gas-phase dissociative ionization e⁻ + SbCl2(NHMe) → SbCl2 + NHMe⁺ (rearranged) + 2 e⁻ by B2GP-PLYP-D3(BJ)//ωB97X-D3(BJ) (remark: not checked against measurements) => reaction threshold energy from thermochemistry at 0 K 8.61 eV